Calculated properties

clean Ru(0001) surface, band of the torsion of CH3 bonded to three Ru (one mode per cell) at the reacting site after the step OMe* → O* + CH3* (earlier: OMe is adsorbed alone), 1.0 nm² per periodic cell | GGA-PBEsol (remark: not checked against measurements; the product may have lower forms) | infrared intensity (per cell, field normal to the surface): 0.0 km/mol